We ran B3LYP-D4/C-PCM on Si(NH2)(OH)2-N(SiH3)2 (silicon nitride cluster model) + OH⁻ in water at the first intermediate of Si-N cleavage (3 further explicit waters, etchant at 1 mol/L, associative path; at this point: adduct) and found that its length of the Si–N bond to the leaving group is 1.782 Å. When a Sr-on-Hf substitution paired with H at an interstitial site (Sr_Hf–H_i) in ordered Hf0.5Zr0.5O2 [Pc, no. 7] (polar orthorhombic phase, Hf and Zr in alternate (001) planes, charge -1, C1 symmetry, local vibrational mode: the 2nd highest of 2, a bend or wag of H across its bond to O) is calculated with r²SCAN, the ¹⁶O → ¹⁸O isotope shift of the harmonic frequency for an O atom 0.97 Å from the defect H atom is -2.0 cm-1. We ran CCSD(T)//ωB97X-D3(BJ) on the gas-phase dissociative electron attachment e⁻ + HfCpH → HfH⁻ + Cp (remark: not checked against measurements; a ground state's spin is unsure; a structure keeps a stray imaginary mode) and found that its thermochemical reaction threshold ΔE(0 K) is 4.20 eV. When the gas-phase reaction SiCl(CH3)3 + SiH(NH2)3 → SiH(CH3)3 + SiCl(NH2)3 (second reactant: a molecular model of a hydride on nitride; surface modeled: silicon nitride) is calculated with CCSD(T)//ωB97X-D3(BJ) (remark: not checked against measurements), the molar reaction enthalpy Δ_rH at T = 298 K is -1.6 kJ/mol. We ran r2SCAN ΔSCF on r2SCAN+rVV10 geometries on an O atom (in AlClHO; bonded to H and Al, and to Zn of the surface) of the adsorbed product of the step O-AlCl2* + H2O → O-AlCl(OH)* + HCl (earlier: AlCl3 monomer binds at O-H and loses Cl as HCl) on amorphous InGaZnO4 with a surface OH density of 6.9 nm⁻² (at a coverage of 0.86/nm²) (remark: not checked against measurements; one small patch, and a learned potential made the glass; the surface is metastable, as it has a lower form; the product may have lower forms) and found that its shift in O 1s core ionisation energy relative to oxygen attached to 2 H in H2O gas is -3.23 eV, its ΔBE_initial(O 1s) vs. O bonded to 2 H in H2O(g) is -0.35 eV and its core-hole screening part of the O 1s CLS relative to O coordinated to 2 H in an isolated H2O molecule is -2.88 eV. When 6.25 cat.% Sc-doped tetragonal Hf0.5Zr0.5O2 (P42/nmc) with 1.56% compensating plus 3.12% uncompensated vacancies on the O sites (no applied stress, one SQS realization with cell contents Hf15Zr15Sc2O61) is calculated with r2SCAN+rVV10, the average volume per cation is 33.07 Å³. When a rutile cell of 8 TiO2 formula units with 1 Ti replaced with Al and 1 H inserted interstitially (-2% biaxially strained (001) film, most favorable arrangement found, P1 structure, a ≤ b in the ideal rutile setting) is calculated with PBEsol on r2SCAN+rVV10 geometries (remark: this method missed its lab check), the high-frequency dielectric constant along a is 6.60, the high-frequency dielectric constant along b is 6.69 and the ε_∞ along c is 7.49. When H at an interstitial site (H_i) in aluminum arsenide (q = +1, defect density 1×10²⁰ cm⁻³, without phonon-carrier scattering) is calculated with HSE06 (partly with r2SCAN force constants) + T-matrix and Boltzmann transport (remark: the same calculation in r2SCAN missed its lab check on dopants that give free carriers; the defect's scattering is probably a little low; rough, as an atom is too loosely held to be harmonic), the mean defect-induced phonon scattering rate at 0.5 THz is 0.10 ns⁻¹, the mean defect-induced phonon scattering rate at 1 THz is 2.8 ns⁻¹, the mean defect-induced phonon scattering rate at 1.5 THz is 64 ns⁻¹, the mean defect-induced phonon scattering rate at 2 THz is 120 ns⁻¹, the mean defect-induced phonon scattering rate at 3 THz is 57 ns⁻¹ and the mean defect-induced phonon scattering rate at 4 THz is 35 ns⁻¹. When Mn_Al at the Σ5 (310)[001] STGB in L1₂ Al3Sc (on the Al site under the strongest compression, 1 solute/1.06 nm²) is calculated with r²SCAN (remark: not checked against measurements), the segregation energy E_seg (zero: solute substituting in bulk Al3Sc, negative: bound) is -0.10 eV. When an O atom (neighbours Ga at 1.92 Å (which has 5 O), In at 2.15 Å (4 O), In at 2.16 Å (6 O), In at 2.31 Å (6 O); 2.29 Å from the defect) at an O vacancy holding one H (charge +1; as H on metal; the missing O was bonded to 3 In; nearest metals In at 1.9 Å, In at 2.2 Å, In at 2.8 Å, In at 3.3 Å and In at 3.6 Å) in amorphous In-Ga-Zn oxide (In:Ga:Zn = 10:1:1) is calculated with r²SCAN (remark: such values missed their lab check; a learned potential made the glass), the ¹⁷O quadrupolar coupling constant C_Q is -1.50 MHz and the η (EFG) is 0.46. When atomic Co adsorbed on Co/Si-terminated CoSi(100) is calculated with rev-vdW-DF2 (remark: this method missed its lab check), the formation energy referenced to solid Co is 1.12 eV. We ran LDA on polar orthorhombic (Pca21) ZrO2 with Sr on 3.12% of the cation sites and compensating vacancies on 1.56% of the O sites ((111) film at -1% biaxial strain, one quasi-random Zr31SrO63 cell) (remark: not checked against measurements) and found that its cell length a is 5.201 Å, its lattice parameter b is 5.004 Å and its unit-cell dimension along the c axis is 5.036 Å.